Calculations on Ge_Zn in zinc-blende ZnS (1/16 substitution) with HSE06 hybrid DFT (remark: doubtful: it includes the strain energy of another functional's geometry) yield a substitution energy of 2.7 eV.

Calculations on Pt_Si in FeB-type TiSi [#62] (1/16 substitution) with rev-vdW-DF2 (remark: doubtful: it includes the strain energy of another functional's geometry) yield a substitution energy of 0.5 eV.

Calculations on Se_Mo in 3R-MoS2 (1/12 substitution) with vdW-DF2 (remark: doubtful: it includes the strain energy of another functional's geometry) yield a substitution energy of 5.6 eV.

Calculations on Mo_Al in AlWO4 [#12] (1/8 substitution) with r2SCAN+D3(BJ) (remark: doubtful: the cells may differ in a second way, such as a distortion that only some of them made, so their differences needn't come from the stated change) yield a substitution energy of 4.7 eV.

Calculations on As_P (next to 3 B and 1 Ga) in GaB2P2Sb [#156] (1/8 substitution) with GAM yield a substitution energy of 0.0 eV.

Calculations on Sb_Si in wurtz-stannite Cu2MgSiS4 (1/4 substitution) with PBEsol+D3(BJ) (remark: doubtful: it includes the strain energy of another functional's geometry) yield a substitution energy of 2.7 eV.

Calculations on Ta_Y (site 2 of 2) in Ga4Zn2Y3 [#12] (1/9 substitution) with DFT-LDA (remark: doubtful: it includes the strain energy of another functional's geometry) yield a substitution energy of 2.0 eV.

With optB88-vdW, we obtain for Au substituting for Pt (next to 5 Al and 7 Pt) in Pt5Al3 [Pbam] (1 in 20) (remark: doubtful: it includes the strain energy of another functional's geometry) a substitution energy of 1.1 eV.